First-principles data

PBEsol predicts that P interface diffusion at the Rh(111) ∥ α-quartz SiO2(0001) CSL interface (O-terminated) (13:4 lattice match, 13.9° rotation, strains of -1.5% and -1.5% in SiO2) (remark: the same calculation in r2SCAN missed its lab check; an idealized interface; metastable, as the host can rebuild around the defect) has a migration barrier of the P interstitial or interstitialcy (along [-101]) of 1.83 eV and a migration barrier of the P interstitial or interstitialcy (along [1-21]) of 1.83 eV.